transition-state theory on optB88-vdW//r2SCAN+rVV10 gives (tert-butyl)phosphine adsorbed on methylated amorphous SiO₂ with 2.8 Si-CH₃/nm² and 1.4 OH/nm² (model of SiOCH) (A = 1.45 nm², P = 10 Pa) (remark: not checked against measurements; one patch of a glass that a learned potential made; the slab may have a lower form) a common logarithm of the fraction of sites occupied by the intact molecule at equilibrium at 250 °C, disregarding reactions of -5.5.